Calculated properties

According to r2SCAN+SOC, V_{Hf}[0] (site 1 of 5) in C₃Hf₅N₃Zr in P3m1 (36-atom cell) has a DOS near E_F (about ±0.4 eV) of 0.190 states/eV per atom.
According to DFT (PBEsol), AgAu₁₅In₄ in P4/mmm has a DOS near E_F (about ±0.4 eV) of 0.327 states/eV per atom.
According to r2SCAN+rVV10, TiW in R3 has a DOS near E_F (about ±0.4 eV) of 0.935 states/eV per atom.
At the rev-vdW-DF2 level, Zr substituting for Sb in rhombohedral Sb in R-3m (1 in 54) shows a DOS near E_F (about ±0.4 eV) of 0.302 states/eV per atom.